According to r²SCAN, Mn₃Ga₄(001) surface in C2/m has a surface energy of 1.17 J/m^2.